Computed values

With RPBE, we obtain for the (001) surface of rock-salt PbTe (Fm-3m) (6.6 Å film) a conduction band minimum below the vacuum level of 3.15 eV. When PbTe (cubic, Fm-3m) is measured, the electron affinity is 4.6 eV (298 K).
With DFT (PBE), we obtain for the (11-20) surface of InAl2P3 (P3m1) (8.0 Å film) a conduction band minimum below the vacuum level of 4.14 eV.
With HSE06@PBE, we obtain for Mg2ZnAl2Si3N8 (Pm) a calculated band-gap energy of 3.64 eV.
Calculations on the (11-20) surface of CuPt-ordered GaAs0.5Sb0.5 (R3m) (4.2 Å film) with PET-MAD-S 1.6 (machine-learned potential) yield a surface energy per unit area of 0.48 J m-2.